Calculated properties

When rhodochrosite (MnCO3) [R-3c] (+2% strain along the [0001] axis, no transverse cell relaxation) is calculated with r²SCAN (remark: doubtful), the hole conductivity effective mass (directional harmonic mean) is 3.227 m_e.
When ordered ZnS0.5Se0.5 [R3m] is calculated with GLLB-SC, the hole conductivity effective mass (directional harmonic mean) is 0.334 m_e.
We ran HSE06 on AgZnGaS3 [Cm] (+2% biaxial strain in the (001) plane) (remark: doubtful) and found that its hole conductivity effective mass (directional harmonic mean) is 1.194 m_e.
When In4AlP2As3 [R3m] is calculated with LDA (remark: doubtful: the gap is so narrow that the bands may be inverted), the hole conductivity effective mass (directional harmonic mean) is 0.068 m_e.
When C2F6Hg2O6S2 [P-1] (pressurized to 6 GPa) is calculated with r2SCAN+D3(BJ) (remark: doubtful), the hole conductivity effective mass (directional harmonic mean) is 4.948 m_e.
When C10H2I2O2S2 [P2_1/c] is calculated with rVV10 (remark: doubtful), the hole conductivity effective mass (directional harmonic mean) is 1.371 m_e.
When Rb2SiAsP [Ima2] (lattice parameters set to K2SiAsP values) is calculated with PBEsol, the hole conductivity effective mass (directional harmonic mean) is 0.647 m_e.
When GeSi2O6 [C222] ((001) plane strained biaxially by +0.8%) is calculated with mBJ (remark: doubtful), the hole conductivity effective mass (directional harmonic mean) is 4.325 m_e.
We ran PBEsol on In4Al2P5As [P3m1] (+1.6% biaxial strain in the (0001) plane, other dimensions held) and found that its hole conductivity effective mass (directional harmonic mean) is 0.183 m_e, its strain-induced change in total energy is 6.364 meV/atom and its mean in-plane stress σ_∥ (positive = tensile) is 2.553 GPa.
We ran PBEsol on ordered MgTiIrIn0.5Al0.5 [P-4m2] (biaxially strained by +1% in the (001) plane, cell otherwise fixed) and found that its hole conductivity effective mass (directional harmonic mean) is 0.687 m_e, its median optical transition energy is 2.315 eV, its strain-induced change in total energy is 2.860 meV/atom and its mean in-plane stress σ_∥ (positive = tensile) is 3.084 GPa.
We ran r2SCAN+D3(BJ) on GaB3N4 [Imm2] (pressurized to 4 GPa) (remark: doubtful) and found that its hole conductivity effective mass (directional harmonic mean) is 0.743 m_e.
We ran PBEsol on Ga2Al3PAs4 [Imm2] (on the lattice of In2Al3PAs4) and found that its hole conductivity effective mass (directional harmonic mean) is 0.144 m_e.
When FeSbTe [P2_1/c] (+2.25% uniaxial strain parallel to [100]) is calculated with PBEsol, the hole conductivity effective mass (directional harmonic mean) is 0.625 m_e, the strain-induced change in total energy is 6.023 meV/atom and the uniaxial stress σ (positive in tension) is 4.342 GPa.
We ran PBEsol on In2AlPAs2 [Pm] (lattice parameters set to In2GaPAs2 values) and found that its hole conductivity effective mass (directional harmonic mean) is 0.090 m_e and its median optical transition energy is 3.748 eV.
When LiHgPS4 [I-4] is calculated with BEEF-vdW, the hole conductivity effective mass (directional harmonic mean) is 1.095 m_e.
We ran PBEsol on chalcopyrite AgGaS2 [I-42d] (biaxially strained by +1.6% in the (100) plane, cell otherwise fixed) and found that its hole conductivity effective mass (directional harmonic mean) is 0.345 m_e, its strain-induced change in total energy is 4.560 meV/atom and its mean in-plane stress σ_∥ (positive = tensile) is 2.265 GPa.